DFT results

crystal  symmetry  method  calculated band gap E<sub>g</sub> [eV]
TaInO<sub>3</sub>  C2/m, monoclinic  HSE06  2.42